Simulation summary

- TaNbP2 (Pmm2), Hf substituting for Ta (site 3 of 4), 25% Hf: PBE near-Fermi-level density of states (DOS, window half-width ≈ 0.4 eV) 0.335 states/eV per atom
- TaW2 (Fmmm), neutral W-on-Ta antisite, under -1.2% of biaxial strain in the (001) plane ({110} on the underlying cubic axes), 36-atom cell: r2SCAN near-Fermi-level density of states (DOS, window half-width ≈ 0.4 eV) 0.435 states/eV per atom
- cobalt distannide (CoSn2) (I4/mcm, tetragonal), neutral Sn interstitial (Sn_{i}), supercell of 24 atoms: BLYP near-Fermi-level density of states (DOS, window half-width ≈ 0.4 eV) 0.508 states/eV per atom
- WReO6 (Pmma, orthorhombic): r2SCAN near-Fermi-level density of states (DOS, window half-width ≈ 0.4 eV) 0.140 states/eV per atom
- Hf2ZrMoPb2 (C2/m, monoclinic), neutral Zr vacancy (V_{Zr}), supercell of 36 atoms: r2SCAN near-Fermi-level density of states (DOS, window half-width ≈ 0.4 eV) 0.583 states/eV per atom
- WC-type tantalum carbide (P-6m2, hexagonal), O at the C position (O_{C}), substitution level 1/18: PBE near-Fermi-level density of states (DOS, window half-width ≈ 0.4 eV) 0.705 states/eV per atom
- ditungsten boride (W2B) (I4/mcm, tetragonal), C at the B position (C_{B}), 25% C substitution: PBE near-Fermi-level density of states (DOS, window half-width ≈ 0.4 eV) 0.555 states/eV per atom
- Sc2ZrAs2Se2 (Pmmm, orthorhombic), Sn at the Sc position (Sn_{Sc}) (next to 4 As and 2 Se), doped with 12.5% tin and biaxially strained by +4.5% in the (010) plane (tetragonal {001}): r2SCAN near-Fermi-level density of states (DOS, window half-width ≈ 0.4 eV) 0.424 states/eV per atom
- SnGe5Si2 (P3m1), As substituting for Sn, 1 in 4: vdW-DF-cx near-Fermi-level density of states (DOS, window half-width ≈ 0.4 eV) 0.126 states/eV per atom
- ZrMoS4 (P-6m2, hexagonal), Bi at the Mo position (Bi_{Mo}), substitution level 1/4: GFN1-xTB (tight binding) (remark: doubtful: it relaxed to a cell whose proportions differ from the given one's by over 8%) near-Fermi-level density of states (DOS, window half-width ≈ 0.4 eV) 0.449 states/eV per atom
- TaWTe4 (P-6m2), neutral W interstitial, 24-atom cell: PBEsol near-Fermi-level density of states (DOS, window half-width ≈ 0.4 eV) 0.527 states/eV per atom
- zirconium nitride (ZrN) (I4/mmm, tetragonal), C at the N position (C_{N}), doped with 12.5% carbon and biaxially strained by -3% in the (001) plane: PBE near-Fermi-level density of states (DOS, window half-width ≈ 0.4 eV) 0.300 states/eV per atom
- Ni4As3Se5 (R3, rhombohedral), Pd at the Ni position (Pd_{Ni}) (next to 3 As and 3 Se), substitution level 1/8: PBE near-Fermi-level density of states (DOS, window half-width ≈ 0.4 eV) 0.533 states/eV per atom
- Ta6NbRu5Cu2 (Pm, monoclinic), neutral antisite Ru on the Cu sublattice (Ru_{Cu}) (13-fold site), supercell of 28 atoms: PBEsol near-Fermi-level density of states (DOS, window half-width ≈ 0.4 eV) 0.640 states/eV per atom
- In2GaAs2Sb (P-3m1, trigonal), with -0.8% equibiaxial strain parallel to (0001) in the ordered crystal's frame: r2SCAN near-Fermi-level density of states (DOS, window half-width ≈ 0.4 eV) 0.443 states/eV per atom
- ordered Si0.5Ge0.25Sn0.25 (P3m1, trigonal), neutral antisite Sn on the Ge sublattice (Sn_{Ge}), supercell of 36 atoms: PBEsol near-Fermi-level density of states (DOS, window half-width ≈ 0.4 eV) 0.080 states/eV per atom
- WGe2SiO8 (Cmm2, orthorhombic), neutral O vacancy (V_{O}) (site 2 of 4), supercell of 24 atoms: r2SCAN near-Fermi-level density of states (DOS, window half-width ≈ 0.4 eV) 0.124 states/eV per atom
- TaIn (Pm-3m, cubic): LAK near-Fermi-level density of states (DOS, window half-width ≈ 0.4 eV) 0.871 states/eV per atom, orientationally averaged unscreened plasma frequency 6.158 eV, ρ0λ averaged over transport directions 7.591 10⁻¹⁶ Ω m²
- WTaS2Se2 (P-6m2, hexagonal), In at the Ta position (In_{Ta}), substitution level 1/4: PBE+D3(BJ) near-Fermi-level density of states (DOS, window half-width ≈ 0.4 eV) 0.275 states/eV per atom
- Hf2TiCN2 (I4/mmm, tetragonal), neutral antisite C on the N sublattice (C_{N}), supercell of 30 atoms: PBE near-Fermi-level density of states (DOS, window half-width ≈ 0.4 eV) 0.263 states/eV per atom
- silicon-II, In at a substitutional site (In_{Si}), 3.12% In substitution: GFN1-xTB (tight binding) near-Fermi-level density of states (DOS, window half-width ≈ 0.4 eV) 0.461 states/eV per atom
- silver (Ag), neutral O at an interstitial site (O_{i}), supercell of 27 atoms: PBEsol (remark: doubtful) near-Fermi-level density of states (DOS, window half-width ≈ 0.4 eV) 0.303 states/eV per atom
- Fe3CoB4 (Amm2, orthorhombic), Mn at the Fe position (Mn_{Fe}) (site 1 of 2), substitution level 1/9: PBEsol near-Fermi-level density of states (DOS, window half-width ≈ 0.4 eV) 0.707 states/eV per atom, spin polarization near the Fermi level -39.74 %, total magnetization of the cell 9.866 Bohr magnetons, highest spin moment of any atom 1.781 Bohr magnetons
- Li2Mg (Cmcm, orthorhombic), (100) surface, film 4.9 angstroms in thickness: BLYP near-Fermi-level density of states (DOS, window half-width ≈ 0.4 eV) 0.517 states/eV per atom
- CNTSe (Cu2NiSnSe4) (I-4, tetragonal), Bi at the Sn position (Bi_{Sn}), substitution level 1/4: PBEsol near-Fermi-level density of states (DOS, window half-width ≈ 0.4 eV) 0.611 states/eV per atom
- TaNb3AsP3 (Cm), neutral P vacancy (site 3 of 3), 24-atom cell: PBE near-Fermi-level density of states (DOS, window half-width ≈ 0.4 eV) 0.425 states/eV per atom
- zirconium tribromide (ZrBr3) (P63/mcm, hexagonal), neutral Br vacancy (V_{Br}), supercell of 24 atoms: r2SCAN (remark: doubtful) near-Fermi-level density of states (DOS, window half-width ≈ 0.4 eV) 0.345 states/eV per atom
- tetragonal diplatinum silicide, neutral antisite Pt on the Si sublattice (Pt_{Si}), supercell of 24 atoms: PBEsol near-Fermi-level density of states (DOS, window half-width ≈ 0.4 eV) 0.394 states/eV per atom
- Ga3Al3N5P (P3m1, trigonal), Mg at the Al position (Mg_{Al}) (site 2 of 3), substitution level 1/9: optB88-vdW (remark: doubtful: the cell isn't fully relaxed) near-Fermi-level density of states (DOS, window half-width ≈ 0.4 eV) 0.038 states/eV per atom
- hexagonal WC (P-6m2), Se substituting for C, under -3% of biaxial strain in the (0001) plane, 1 in 18: LDA near-Fermi-level density of states (DOS, window half-width ≈ 0.4 eV) 0.116 states/eV per atom
- Ti6AlTlN2 (Fm-3m, cubic), neutral Al vacancy (V_{Al}), supercell of 40 atoms: LDA (remark: doubtful: the average over energy may be far from the value at the Fermi level itself, and can even change the other way) near-Fermi-level density of states (DOS, window half-width ≈ 0.4 eV) 0.949 states/eV per atom
- K6CTe (C2/m, monoclinic): PBEsol near-Fermi-level density of states (DOS, window half-width ≈ 0.4 eV) 0.608 states/eV per atom